[DFT-PBE] Hf3ZrO8 (P-42m), -0.75% biaxial strain in the (001) plane: computed band gap = 4.50 eV
[DFT-PBEsol] ordered Sc0.75Ga0.25N (C2/m): computed band gap = 0.50 eV